Simulation summary

crystal & system & method & remark & ionization rate constant Kiz for Maxwellian electrons at Te = 2 eV [m³/s] & ionization rate constant Kiz for Maxwellian electrons at Te = 3 eV [m³/s] & ionization rate constant Kiz for Maxwellian electrons at Te = 5 eV [m³/s] & ionization rate constant Kiz for Maxwellian electrons at Te = 10 eV [m³/s] \\
\hline
gaseous GeMe2Cl2 & name: dichlorodimethylgermane & binary-encounter-Bethe (BEB) theory on G0W0 levels//ωB97X-D3(BJ) & not checked against measurements & 2.9e-16 & 2.8e-15 & 2.1e-14 & 1.1e-13 \\
gaseous SbH2(tBu) & name: (tert-butyl)dihydridoantimony & binary-encounter-Bethe (BEB) theory on G0W0 levels//ωB97X-D3(BJ) & not checked against measurements & 6.1e-16 & 4.5e-15 & 2.7e-14 & 1.3e-13 \\
gaseous GaF3 & name: gallium trifluoride & binary-encounter-Bethe (BEB) theory on G0W0 levels//ωB97X-D3(BJ) & not checked against measurements & 1.4e-17 & 2.6e-16 & 3.1e-15 & 2.5e-14 \\
gaseous SeHMe & name: hydrido(methyl)selenium & binary-encounter-Bethe (BEB) theory on G0W0 levels//ωB97X-D3(BJ) & not checked against measurements & 4e-16 & 2.7e-15 & 1.5e-14 & 6.7e-14 \\
gaseous Zn(SiH3)2 & name: bis(silyl)zinc & binary-encounter-Bethe (BEB) theory on G0W0 levels//ωB97X-D3(BJ) & not checked against measurements & 5.3e-16 & 3.9e-15 & 2.3e-14 & 1.1e-13 \\
gaseous Mo(NtBu)(NH2) & name: amido(tert-butylimido)molybdenum & binary-encounter-Bethe (BEB) theory on G0W0 levels//ωB97X-D3(BJ) & not checked against measurements & 1.2e-15 & 7.6e-15 & 4e-14 & 1.8e-13 \\
gaseous Hf(NCO) & name: (isocyanato)hafnium & binary-encounter-Bethe (BEB) theory on G0W0 levels//ωB97X-D3(BJ) & not checked against measurements & 1.8e-15 & 8.1e-15 & 3.1e-14 & 1.1e-13 \\
gaseous InCl2(StBu) & name: (tert-butanethiolato)dichloroindium & binary-encounter-Bethe (BEB) theory on G0W0 levels//ωB97X-D3(BJ) & not checked against measurements & 5.9e-16 & 5.2e-15 & 3.5e-14 & 1.8e-13 \\